## Bi$_2$SeO$_6$ (110) surface (space group Ccce), 8.0 Å slab
HSE06 results
computed VBM–CBM gap: 4.0 eV

## MgInBi (110) surface (space group F-43m), 7.4 Å slab
HSEsol results
computed VBM–CBM gap: 0.0 eV